When a neutral Mo vacancy in ScMo2Al4 (I4/mmm) (28-atom cell) is calculated with HSE12s, the density of states within about 0.4 eV of the Fermi level is 0.333 states/eV per atom.
When a neutral In vacancy (9-fold site) in RhIn5 (I4/mcm) (24-atom cell) is calculated with HSE06, the density of states within about 0.4 eV of the Fermi level is 0.313 states/eV per atom.